{"formula": "α-chromium oxyhydroxide", "sg": "R3m", "xc": "PBE+U", "remark": "the magnetic order is undecided", "net magnetization [μ_B/atom]": 0.8}
{"formula": "Heusler Rh2CuSn", "sg": "Fm-3m", "xc": "r2SCAN", "net magnetization [μ_B/atom]": 0.0}
{"formula": "SnSe", "sg": "Cmcm", "xc": "HSEsol", "net magnetization [μ_B/atom]": 0.0}
{"formula": "Cr3Co4N2", "sg": "P63/mmc", "xc": "PBE", "net magnetization [μ_B/atom]": 0.6}
{"formula": "CaCuTeI", "sg": "P3m1", "xc": "r2SCAN", "net magnetization [μ_B/atom]": 0.0}
{"formula": "MnRhIr", "sg": "P4/mmm", "xc": "r2SCAN", "net magnetization [μ_B/atom]": 0.0}
{"formula": "Rb3LaI6", "sg": "R3", "xc": "r2SCAN", "net magnetization [μ_B/atom]": 0.0}
{"formula": "SrCu2S2", "sg": "P-3m1", "xc": "HSE06", "net magnetization [μ_B/atom]": 0.0}
{"formula": "FeO2", "sg": "I-42d", "xc": "r2SCAN", "net magnetization [μ_B/atom]": 0.0}
{"formula": "BeSiO3", "sg": "I-42d", "xc": "r2SCAN", "net magnetization [μ_B/atom]": 0.0}
{"formula": "Sr3Os2O9", "sg": "R-3m", "xc": "r2SCAN", "net magnetization [μ_B/atom]": 0.0}
{"formula": "NaAlS2", "sg": "P41212", "xc": "r2SCAN", "net magnetization [μ_B/atom]": 0.0}
{"formula": "NdNiGa", "sg": "Pnma", "xc": "PBE", "remark": "4f moments left out", "net magnetization [μ_B/atom]": 0.0}
{"formula": "K3AuSn4", "sg": "Pmmn", "xc": "r2SCAN", "net magnetization [μ_B/atom]": 0.0}
{"formula": "PdPtBr4", "sg": "R3m", "xc": "HSE06+D3", "net magnetization [μ_B/atom]": 0.0}
{"formula": "CsAgF6", "sg": "R-3", "xc": "r2SCAN", "net magnetization [μ_B/atom]": 0.0}
{"formula": "Ba2CrOsO6", "sg": "P6_3mc", "xc": "PBE+U", "net magnetization [μ_B/atom]": 0.0}
{"formula": "sodium manganese dioxide (NaMnO2)", "sg": "Cmc2_1", "xc": "r²SCAN+U+rVV10", "net magnetization [μ_B/atom]": 0.0}
{"formula": "LiCuPaO4", "sg": "Imma", "xc": "r2SCAN", "remark": "the magnetic order is undecided", "net magnetization [μ_B/atom]": 0.1}
{"formula": "BaRu2Sb2", "sg": "I4/mmm", "xc": "r²SCAN+rVV10", "net magnetization [μ_B/atom]": 0.0}
{"formula": "Be2AlB", "sg": "I4mm", "xc": "r2SCAN", "net magnetization [μ_B/atom]": 0.0}
{"formula": "RbBe2CN3", "sg": "C2/c", "xc": "r²SCAN+rVV10", "net magnetization [μ_B/atom]": 0.0}
{"formula": "Mn10Ir16P3", "sg": "I4/mmm", "xc": "r2SCAN", "net magnetization [μ_B/atom]": 0.0}
{"formula": "Rb2Ag2F13", "sg": "C2", "xc": "r2SCAN", "net magnetization [μ_B/atom]": 0.1}